G₀W₀@r²SCAN, with spin-orbit coupling where it matters, at 300 K run on InZn₃HgLiS₆ [#6], start: r²SCAN, carriers: electrons finished: m*_DOS (electrons, G0W0) = 0.20 m_e
G₀W₀@r²SCAN, with spin-orbit coupling where it matters, at 300 K run on AlInO₃ [#62], start: r²SCAN, carriers: electrons finished: m*_DOS (electrons, G0W0) = 0.30 m_e
G₀W₀@r²SCAN, with spin-orbit coupling where it matters, at 300 K run on Sb4TeSe5 [Pmn21], start: r²SCAN, carriers: electrons finished: m*_DOS (electrons, G0W0) = 1.08 m_e